HSE06 run on monoclinic Sr₂CP₂BrI (space group Cm, #8) finished: calculated VBM–CBM gap = 2.12 eV
EAM (force field) run on tetragonal Ta₂W₂Cu (space group I4/mmm, #139) finished: elastic stiffness coefficient c44 = 106.3 GPa, νH = 0.297, polycrystalline longitudinal sound velocity = 4.257 km s⁻¹, shear sound speed (polycrystalline) = 2.288 km s⁻¹, elastic Debye temperature θD = 302.8 K
rev-vdW-DF2 run on cubic TaNb (space group Fd-3m, #227) finished: frequency of the lowest Γ-point optical mode (negative values denote imaginary frequencies) = 141.2 cm-1
r²SCAN+D3(BJ)-ATM run on rhombohedral ZnSiSe₃ (space group R-3, #148) finished: hole conductivity effective mass (directional harmonic mean) = 0.369 m₀
HSE03 run on FrRuF6 (space group R-3m) (remark: doubtful) finished: hole conductivity effective mass (directional harmonic mean) = 8.861 m₀
r2SCAN run on monoclinic Rb₂CaCd₂Te₄ (space group C2/m, #12) finished: hole conductivity effective mass (directional harmonic mean) = 0.577 m₀
HSE06 run on tetragonal Be₂CuAlTe₄ (space group I-42m, #121) (remark: doubtful: it includes the strain energy of another functional's geometry) finished: ΔEf = -0.48 eV atom⁻¹
rev-vdW-DF2 run on 1T-HfSe2 (space group P-3m1), +2% uniaxial strain along [0001] finished: total energy per atom referenced to zero strain = 0.389 meV per atom, uniaxial stress (tension positive) = 0.622 GPa
PBEsol run on tetragonal BaMnCoP₂ (space group I-4m2, #119) finished: frequency of the lowest Γ-point optical mode (negative values denote imaginary frequencies) = 102.9 cm-1
r²SCAN+D3(BJ) run on trigonal HfV₃S₃Se₅ (space group P3m1, #156) (remark: without LO-TO splitting) finished: highest-frequency Γ mode without LO–TO splitting = 350 cm-1
MACE-MPA-0 (machine-learned potential) run on NaAl2S3I (space group Cm), -2.25% biaxial strain in the (001) plane finished: total energy per atom referenced to zero strain = 5.662 meV per atom, avg. in-plane stress (+ = tension) = -1.558 GPa
r2SCAN run on PtCu2Al2 (space group P3m1) finished: cell length a = 4.066 Å, c lattice constant = 5.120 Å, calculated density = 8.521 g cm⁻³, average distance from each atom to its closest neighbor = 2.468 Å
PBEsol run on hexagonal FeCo₄Mn (space group P6/mmm, #191) (remark: doubtful) finished: volume = 10.6 Å³/atom
r2SCAN run on BaCaBi2O4I2 (space group Amm2) (remark: doubtful: two programs disagree under PBEsol) finished: hole conductivity effective mass (directional harmonic mean) = 0.946 m₀
MACE-MPA-0+D3(BJ) (machine-learned potential) run on rhombohedral Sn₃SSe₅ (space group R3, #146) finished: frequency of the lowest Γ-point optical mode (negative values denote imaginary frequencies) = 59.79 cm-1
PBEsol run on tetragonal TaTi₂W₃ (space group P4/mmm, #123) finished: room-temperature resistivity = 19.1 μΩ-cm
PBEsol run on YSc2S3 (space group P-3m1) finished: K0 = 107 GPa
N12 run on triclinic Pt₅Ge (space group P-1, #2) finished: density of states within about 0.4 eV of the Fermi energy = 0.893 states/eV per atom
PBEsol run on tetragonal CsMg₄P₃ (space group P4/mmm, #123) finished: K0 = 31 GPa
PBEsol run on LaTlSe2 (space group R-3m) finished: CBM effective mass = 1.09 m₀
r2SCAN run on cubic Fr₂TlInI₆ (space group Fm-3m, #225) finished: calculated VBM–CBM gap = 1.18 eV
HSE06 run on tetragonal SrAgZnSi₂ (space group I-4m2, #119) finished: ΔEf = -0.31 eV atom⁻¹
DD-r²SCANH run on rhombohedral CsYS₂ (space group R-3m, #166) finished: calculated Eg (direct) = 4.317 eV
r2SCAN run on tetragonal Ni₂CuAl₄ (space group I4/mmm, #139) finished: room-temperature resistivity = 7.6 μΩ-cm
PBEsol run on B3 MgSe, ε_biax = -1.6% in the (001) plane finished: volume = 25.9 Å³/atom
optB86b-vdW run on orthorhombic Co₄AlInGaGe (space group Pmm2, #25) (remark: doubtful: it includes the strain energy of another functional's geometry) finished: ΔEf = -0.18 eV atom⁻¹
MACE-MPA-0 (machine-learned potential) run on trigonal Cd₂Zn₂SSe₃ (space group P3m1, #156) finished: K0 = 49 GPa
r2SCAN run on AuCu3-type LaSn₃ finished: average band velocity magnitude at EF = 6.541 10⁵ m/s, direction-averaged Drude plasma frequency = 7.190 eV, ρ × λ (directional average) = 9.549 10⁻¹⁶ Ω m²
HSE06 run on monoclinic Na₄H₂O₂BrCl (space group Pm, #6) finished: calculated VBM–CBM gap = 4.89 eV
PET-MAD-S 1.6 (machine-learned potential) run on IrZn2 (space group P-62m) finished: elastic stiffness coefficient c44 = 17.62 GPa, νH = 0.407, polycrystalline longitudinal sound velocity = 3.892 km s⁻¹, shear sound speed (polycrystalline) = 1.544 km s⁻¹, elastic Debye temperature θD = 214.2 K
r²SCAN+D3(BJ) run on rhombohedral CaAl₂SnO₆ (space group R3, #146) (remark: without LO-TO splitting) finished: highest-frequency Γ mode without LO–TO splitting = 754 cm-1
PBEsol+DMFT run on RhNi3 (space group I4/mmm) finished: largest long-lived d-shell local moment in the paramagnetic state = 0.270 Bohr magnetons, largest equal-time local magnetic moment of any d shell = 1.234 Bohr magnetons, quasiparticle mass enhancement = 1.812